Simulation summary

NbAu [P4/nmm] / MACE-MPA-0 (machine-learned potential) / elastic modulus C11: 229.6 GPa / elastic modulus C12: 129.9 GPa / elastic modulus C13: 140.1 GPa / elastic modulus C33: 219.0 GPa / elastic modulus C44: 61.44 GPa
Li3VTe4 [P-43m] / PET-OMAD-S+D3(BJ) (machine-learned potential) / elastic modulus C11: 24.19 GPa / elastic modulus C12: 0.34 GPa / elastic modulus C44: 0.06 GPa
Sc2GeS [I-42d] / PET-MAD-S 1.6 (machine-learned potential) / elastic modulus C11: 60.88 GPa / elastic modulus C12: 61.18 GPa / elastic modulus C13: 59.78 GPa / elastic modulus C33: 64.64 GPa / elastic modulus C44: -11.31 GPa
SrMgO2 [P4/nmm] / SevenNet-l3i5 (machine-learned potential) (remark: doubtful: the cell is unstable against strain in DFT) / elastic modulus C11: -596.6 GPa / elastic modulus C12: 855.7 GPa / elastic modulus C13: 35.29 GPa / elastic modulus C33: 170.4 GPa / elastic modulus C44: 41.57 GPa
Rb2LaAgI6 [P-3m1] / DFT-PBEsol (remark: doubtful: the cell is unstable against strain in DFT) / elastic modulus C11: 22.06 GPa / elastic modulus C12: 9.85 GPa / elastic modulus C13: 6.06 GPa / elastic modulus C33: 20.47 GPa / elastic modulus C44: -5.51 GPa
Co3NiRu4 [Im-3m] / DFT-PBEsol (remark: doubtful: the cell is unstable against strain in DFT) / elastic modulus C11: 205.7 GPa / elastic modulus C12: 315.4 GPa / elastic modulus C44: 187.7 GPa
Tl2SrSnTe4 [I-42m] / PET-MAD-S 1.6 (machine-learned potential) / elastic modulus C11: 32.91 GPa / elastic modulus C12: 9.35 GPa / elastic modulus C13: 14.64 GPa / elastic modulus C33: 45.94 GPa / elastic modulus C44: -2.42 GPa
Ir2PdGe3 [P4/mmm] / PET-OMat-S (machine-learned potential) / elastic modulus C11: 207.9 GPa / elastic modulus C12: 111.9 GPa / elastic modulus C13: 124.5 GPa / elastic modulus C33: 192.5 GPa / elastic modulus C44: -5.22 GPa
K2ZnSnBi2 [P3m1] / DFT-HSE06 (remark: doubtful: the cell is unstable against strain in DFT) / elastic modulus C11: 47.01 GPa / elastic modulus C12: 18.24 GPa / elastic modulus C13: 7.44 GPa / elastic modulus C33: 29.40 GPa / elastic modulus C44: -11.74 GPa
CsBrF2 [P63/mmc] / PET-MAD-S 1.6 (machine-learned potential) / elastic modulus C11: 23.21 GPa / elastic modulus C12: 14.73 GPa / elastic modulus C13: 12.58 GPa / elastic modulus C33: 13.38 GPa / elastic modulus C44: -2.35 GPa
TaRh2In [Fm-3m] / DFT-PBEsol (remark: doubtful: the cell is unstable against strain in DFT) / elastic modulus C11: 150.6 GPa / elastic modulus C12: 257.2 GPa / elastic modulus C44: 69.66 GPa
Rb2NaNbO4 [I-42m] / DFT-r2SCAN / elastic modulus C11: 35.98 GPa / elastic modulus C12: 27.89 GPa / elastic modulus C13: 30.01 GPa / elastic modulus C33: 86.86 GPa / elastic modulus C44: -4.12 GPa